Fe3VN in P4/mmm, no. 123, -1.5% biaxial strain in the (110) plane, other dimensions held / LDA / calculated VBM–CBM gap: 0.00 eV